## Fe1 Pd2 Sc3 (space group P4/mmm, tetragonal)
r2SCAN results
modulus of elasticity in shear: 33.2 GPa
tensile modulus: 89.6 GPa
ν: 0.35
universal anisotropy index A^U: 0.51

## 1L-Bi$_{2}$Te$_{3}$ on a Ru(0001) electrode
r²SCAN+rVV10 with HSE06 band edges results
remark: the sheet didn't stay whole; this method failed a lab check: a barrier's change between two contacts, against spectra
electron barrier height: -0.724 eV
hole barrier height: 1.162 eV

## Ca1 In2 P2 (space group R-3m, rhombohedral), conduction electrons
HSE06 + SOC results
Seebeck coefficient α for a doping density of 1e+18/cm³ at 300 K: -417 μV K⁻¹
Seebeck coefficient α for a doping density of 1e+19/cm³ at 300 K: -226 μV K⁻¹

## Al2 Au1 Ga1 Yb1 (space group I4mm, tetragonal)
r2SCAN results
main component V$_{zz}$ of the EFG tensor at Au: -11.8 ×10²¹ V/m²
electric field gradient asymmetry η at the gold nucleus: 0.00
abs(C$_{Q}$) for Au: 156 MHz
maximum gold nuclear quadrupole resonance (NQR) frequency: 78.0 MHz

## pyrochlore Cu$_{2}$Hg$_{2}$SF$_{6}$
r2SCAN results
abs(C$_{Q}$) for Hg: 513 MHz
maximum mercury nuclear quadrupole resonance (NQR) frequency: 256 MHz

## Ir2 N1 Ti6 (space group C2/m, monoclinic), 193Ir Mössbauer resonance
r2SCAN results
quadrupole splitting ΔE$_{Q}$ of Ir: 1.44 mm/s
main component V$_{zz}$ of the EFG tensor at Ir: 8.71 ×10²¹ V/m²
electric field gradient asymmetry η at the iridium nucleus: 0.67

## NiPd3S4 (space group P42/m), holes
HSE06 + SOC results
Seebeck coefficient α for a doping density of 1e+18/cm³ at 300 K: 508 μV K⁻¹
Seebeck coefficient α for a doping density of 1e+19/cm³ at 300 K: 312 μV K⁻¹
Seebeck coefficient α for a doping density of 1e+20/cm³ at 300 K: 139 μV K⁻¹
Seebeck coefficient α for a doping density of 1e+21/cm³ at 300 K: 80 μV K⁻¹

## Ba3 P4 Sn2 (space group P2$_{1}$/c, monoclinic)
r²SCAN+rVV10 and r²SCAN results
polaron mass for holes: 1.9 m_e

## Al1 In1 O4 Zn1 (space group Cmcm, orthorhombic), neutral aluminum monovacancy, Al-rich
r2SCAN results
formation energy before relaxation: 12.82 eV

## SbP5 (space group P21/m)
r2SCAN results
convex hull distance ΔE$_{hull}$: 110 meV per atom

## As1 Ba4 O1 P1 (space group Cmcm, orthorhombic), p-type carriers
HSE06 + SOC results
peak thermoelectric power factor per relaxation time at 300 K for a thermopower magnitude of 100 μV/K or more: 6.1 ×10¹⁰ W/(m K² s)

## Au1 Ti3 Zn2 (space group P4/mmm, tetragonal), 197Au Mössbauer resonance
r2SCAN results
quadrupole splitting ΔE$_{Q}$ of Au: -1.84 mm/s
main component V$_{zz}$ of the EFG tensor at Au: -17.4 ×10²¹ V/m²
electric field gradient asymmetry η at the gold nucleus: 0.00

## Ca1 Ir1 La2 Mg1 (space group P4/mmm, tetragonal)
r2SCAN results
main component V$_{zz}$ of the EFG tensor at La: -6.32 ×10²¹ V/m²
electric field gradient asymmetry η at the lanthanum nucleus: 0.50

## amorphous Co$_{0.83}$Ta$_{0.17}$
r2SCAN results
remark: a learned potential made the glass; the density missed its lab check
mean coordination by solid-angle shells: 12.530
mean bond length by solid-angle shells: 2.573 Å

## Ba3SiO5 (space group I4/mcm), interstitial Ba, in the growth that favours it most
r²SCAN with HSE06 band edges results
remark: further charges may be stable
formation energy E$_{f}$ of the defect with charge +2 for a Fermi level at the top of the valence band: -1.61 eV
formation energy E$_{f}$ of the defect with charge +1 for a Fermi level at the top of the valence band: 2.49 eV
formation energy E$_{f}$ of the defect with charge 0 for a Fermi level at the top of the valence band: 6.51 eV

## Al2 Cu2 Fe1 Pd1 Ti2 (space group P-4m2, tetragonal)
r²SCAN + SOC results
orbital contribution to the Fe magnetic moment with spins oriented along the c axis: 0.028 μB
μ$_{orb}$ of Fe (spins ∥ a): 0.030 μB

## akimotoite (MgSiO$_{3}$), magnesium monovacancy, in the growth that favours it most
r²SCAN with HSE06 band edges results
formation energy E$_{f}$ of the defect with charge +4 for a Fermi level at the top of the valence band: 1.94 eV

## Ca1 Co1 (space group R-3m, rhombohedral)
r²SCAN + SOC results
magnetocrystalline anisotropy energy per unit volume: -0.39 MJ/m³
magnetocrystalline energy: -0.12 meV per magnetic atom

## Ca1 O5 Se2 (space group Pbcn, orthorhombic), at 300 K
r2SCAN results
lattice thermal conductivity κ$_{L}$ in the a direction: 1.1 W/mK
lattice thermal conductivity along the b axis: 0.90 W/mK
lattice thermal conductivity along [001]: 1.1 W/mK

## P4$_{2}$/mnm V$_{8}$N(100)/Pnma LaAsTe(001) interface
r²SCAN+rVV10 results
interface dipole Δ: 0.29 eV

## Tm(OH)2Cl (space group Pnma), at 300 K
r²SCAN+rVV10 results
percent 4-phonon contribution to τ⁻¹ of heat-carrying phonons: 7
off-diagonal contribution to lattice thermal conductivity in percent: 4

## FeCo3Ir4 (space group I4/mmm)
r2SCAN results
main component V$_{zz}$ of the EFG tensor at Fe: -1.37 ×10²¹ V/m²
main component V$_{zz}$ of the EFG tensor at Ir: 12.1 ×10²¹ V/m²
electric field gradient asymmetry η at the iridium nucleus: 0.02
abs(C$_{Q}$) for Ir: 238 MHz
maximum iridium nuclear quadrupole resonance (NQR) frequency: 119 MHz

## Ag2 Ge1 Hg1 S3 Se1 (space group Cm, monoclinic)
r2SCAN results
main component V$_{zz}$ of the EFG tensor at Hg: 17.2 ×10²¹ V/m²
electric field gradient asymmetry η at the mercury nucleus: 0.34
abs(C$_{Q}$) for Hg: 161 MHz
maximum mercury nuclear quadrupole resonance (NQR) frequency: 82.3 MHz

## Au1 Bi1 La1 (space group R-3m, rhombohedral)
r²SCAN+rVV10 results
main component V$_{zz}$ of the EFG tensor at La: -0.07 ×10²¹ V/m²
abs(C$_{Q}$) for La: 0.347 MHz
maximum lanthanum nuclear quadrupole resonance (NQR) frequency: 0.074 MHz
main component V$_{zz}$ of the EFG tensor at Au: -2.15 ×10²¹ V/m²
electric field gradient asymmetry η at the gold nucleus: 0.00